First-principles data

r²SCAN gives trigonal WMo₃S₃Se₅ [P3m1] a calculated largest Eg near the Fermi energy of 0.335 eV and a calculated highest occupied to lowest unoccupied eigenvalue gap of 0.335 eV. HSE06@PBE gives rhombohedral Li₈ZrO₆ [R-3] a calculated largest Eg near the Fermi energy of 6.997 eV and a calculated highest occupied to lowest unoccupied eigenvalue gap of 6.997 eV. r²SCAN gives monoclinic SnSi₃Ge₄ [Cm] a calculated largest Eg near the Fermi energy of 0.234 eV and a calculated highest occupied to lowest unoccupied eigenvalue gap of 0.234 eV. GGA-PBE gives a neutral Si vacancy in SiO2 [Ima2] (48-atom cell) a calculated largest Eg near the Fermi energy of 4.603 eV and a calculated highest occupied to lowest unoccupied eigenvalue gap of 0.548 eV. In the lab, undoped SiO2 (amorphous, fused silica) shows a band gap of 9.0 eV (298 K). HSE06@PBE predicts that the neutral oxygen vacancy in rutile germanium dioxide (24-atom cell) has a calculated largest Eg near the Fermi energy of 1.885 eV and a calculated highest occupied to lowest unoccupied eigenvalue gap of 1.885 eV. As measured, undoped GeO2 (rutile, P42/mnm) has a band gap of 4.6 eV. HSE06@PBE predicts that In2AlGaN4 [Pm] has a calculated largest Eg near the Fermi energy of 1.665 eV and a calculated highest occupied to lowest unoccupied eigenvalue gap of 1.665 eV. GGA-PBEsol gives a neutral hydrogen interstitial in 6H-silicon carbide [P6₃mc] (48-atom cell) a calculated largest Eg near the Fermi energy of 1.510 eV and a calculated highest occupied to lowest unoccupied eigenvalue gap of 0.000 eV. Experiment gives undoped SiC (6H, P63mc) a band gap of 2.86 eV (300 K). HSE06@PBE predicts that trigonal In₄Se₃S [P3m1] has a calculated largest Eg near the Fermi energy of 1.114 eV and a calculated highest occupied to lowest unoccupied eigenvalue gap of 1.114 eV. HSEsol gives a neutral Ti vacancy (site 1 of 3) in ZrTi3O8 [P2] (24-atom cell) (remark: doubtful) a calculated largest Eg near the Fermi energy of 1.633 eV. RPBE predicts that the neutral silicon vacancy in beta-silicon nitride (28-atom cell) has a calculated largest Eg near the Fermi energy of 3.387 eV and a calculated highest occupied to lowest unoccupied eigenvalue gap of 0.000 eV. In experiments on undoped Si3N4 (amorphous), the band gap is 5.0 eV (stoichiometric). DFT-LDA gives rhombohedral Al₂PAs [R3m] a calculated largest Eg near the Fermi energy of 1.242 eV and a calculated highest occupied to lowest unoccupied eigenvalue gap of 1.242 eV. PBE0 gives a substitutional cobalt impurity at the copper site in rhombohedral CuHFCl [R3m] (under -1% of biaxial strain in the (0001) plane (on the ordered crystal's own axes), 1 in 8) (remark: doubtful) a calculated largest Eg near the Fermi energy of 2.587 eV. GGA-PBEsol gives Mg4ZnO5 [C2/m] a calculated largest Eg near the Fermi energy of 3.445 eV and a calculated highest occupied to lowest unoccupied eigenvalue gap of 3.445 eV. HSE predicts that Al2SeS [P-6m2] has a calculated largest Eg near the Fermi energy of 1.994 eV and a calculated highest occupied to lowest unoccupied eigenvalue gap of 1.994 eV. PBE+D3(BJ) predicts that a substitutional chlorine impurity at the sulfur site (site 1 of 4) in monoclinic W₃S₄Se₂ [Cm] (12.5% Cl) has a calculated largest Eg near the Fermi energy of 0.838 eV and a calculated highest occupied to lowest unoccupied eigenvalue gap of 0.000 eV. HSE06@PBE predicts that Ta3NbO10 [Pm] has a calculated largest Eg near the Fermi energy of 3.775 eV and a calculated highest occupied to lowest unoccupied eigenvalue gap of 3.775 eV. r²SCAN0 predicts that a neutral Cl-on-Br antisite in Li4Cl3Br [R-3m] (32-atom cell) has a calculated largest Eg near the Fermi energy of 7.728 eV and a calculated highest occupied to lowest unoccupied eigenvalue gap of 7.728 eV. GGA-PBE gives the neutral silicon vacancy (site 2 of 2) in tetragonal GeSi₅N₈ [I-4] (28-atom cell) a calculated largest Eg near the Fermi energy of 2.374 eV and a calculated highest occupied to lowest unoccupied eigenvalue gap of 0.000 eV. GGA-PBEsol predicts that As substituting for Se (site 2 of 2) in CdZn4S3Se2 [Cm] (1 in 6) has a calculated largest Eg near the Fermi energy of 0.965 eV and a calculated highest occupied to lowest unoccupied eigenvalue gap of 0.000 eV. HSE06+D4 gives Ag substituting for Cu in CuCd2GaS4 [I-42m] (1 in 5) a calculated largest Eg near the Fermi energy of 1.898 eV and a calculated highest occupied to lowest unoccupied eigenvalue gap of 1.898 eV. r²SCAN gives ZnSiO3 [R32] a calculated largest Eg near the Fermi energy of 3.960 eV and a calculated highest occupied to lowest unoccupied eigenvalue gap of 3.960 eV. r²SCAN+rVV10 predicts that trigonal Sc₂InN₃ [P-3m1] has a calculated largest Eg near the Fermi energy of 1.390 eV and a calculated highest occupied to lowest unoccupied eigenvalue gap of 1.390 eV. HSE06@PBE gives a neutral phosphorus antisite on the arsenic site (site 2 of 4) in monoclinic Ga₅PAs₄ [Cm] (30-atom cell) a calculated largest Eg near the Fermi energy of 1.505 eV and a calculated highest occupied to lowest unoccupied eigenvalue gap of 1.505 eV. Measurements on GaP0.2As0.8 (alloy, F-43m) find a band gap of 1.67 eV (polycrystal, 1e+17 carriers per cm³, 300 K, direct, electroreflectance). HSE06@PBE predicts that the neutral tellurium vacancy (site 1 of 3) in trigonal ZnCd₅Te₆ [P31m] (36-atom cell) has a calculated largest Eg near the Fermi energy of 1.917 eV and a calculated highest occupied to lowest unoccupied eigenvalue gap of 1.917 eV. B3LYP gives the neutral oxygen self-interstitial in rhodochrosite (manganese carbonate) [R-3c] (40-atom cell) a calculated largest Eg near the Fermi energy of 4.649 eV, a calculated highest occupied to lowest unoccupied eigenvalue gap of 4.649 eV, a net spin magnetization integrated over the cell of 0.000 μ_B and a highest spin moment of any atom of 4.261 μ_B. HSE06@PBE predicts that a substitutional arsenic impurity at the selenium site (site 2 of 2) in triclinic Se₂S₇ [P1] (12.5% As) (remark: doubtful) has a calculated largest Eg near the Fermi energy of 1.159 eV. r²SCAN+D3(BJ) gives a substitutional phosphorus impurity at the nitrogen site (site 6 of 6) in trigonal In₂Ga₃AlN₆ [P3m1] (1 in 24) a calculated largest Eg near the Fermi energy of 0.781 eV and a calculated highest occupied to lowest unoccupied eigenvalue gap of 0.781 eV. HSE predicts that a neutral W-on-Mo antisite in WMoSe2Te2 [P-6m2] (24-atom cell) (remark: doubtful: the step to a band edge, which was taken from another method's bands, may not hold here) has a calculated largest Eg near the Fermi energy of 1.002 eV and a calculated highest occupied to lowest unoccupied eigenvalue gap of 1.002 eV. DFT-LDA predicts that monoclinic Ge₃SiO₈ [P2/m] has a calculated largest Eg near the Fermi energy of 1.781 eV and a calculated highest occupied to lowest unoccupied eigenvalue gap of 1.781 eV. r²SCAN predicts that the neutral oxygen self-interstitial in pyrochlore indium germanate (44-atom cell) has a calculated largest Eg near the Fermi energy of 2.310 eV and a calculated highest occupied to lowest unoccupied eigenvalue gap of 2.310 eV. In experiments on undoped In2Ge2O7 (C2/m), the band gap is 4.43 eV. HSE06@PBE gives tetragonal W₃MoO₁₂ [P4] a calculated largest Eg near the Fermi energy of 2.349 eV and a calculated highest occupied to lowest unoccupied eigenvalue gap of 2.349 eV. GGA-PBEsol gives the neutral chlorine vacancy in rock salt lithium chloride (32-atom cell) a calculated largest Eg near the Fermi energy of 3.996 eV and a calculated highest occupied to lowest unoccupied eigenvalue gap of 1.062 eV. Experiment gives undoped LiCl (Fm-3m) a band gap of 9.5 eV (approximate, exciton absorption not clearly separated, optical absorption).